First-principles data

| Formula | Space group | Case | Theory | Remark | Result |
|---|---|---|---|---|---|
| rock-salt HgS | Fm-3m | - | WC | doubtful | density of states within about 0.4 eV of the Fermi level 0.354 states/eV per atom |
| CrFeS2 | P-3m1, trigonal | - | DFT-LDA | - | density of states within about 0.4 eV of the Fermi level 1.106 states/eV per atom; largest spin moment on one atom 2.843 μB |
| ordered Hf0.25Zr0.25Ti0.5N | Pmmm, orthorhombic | Mo_{Zr}, 1 in 4 | DFT (PBEsol) | - | density of states within about 0.4 eV of the Fermi level 0.388 states/eV per atom |
| 1T-tantalum(IV) sulfide | - | - | rev-vdW-DF2 | - | density of states within about 0.4 eV of the Fermi level 0.465 states/eV per atom |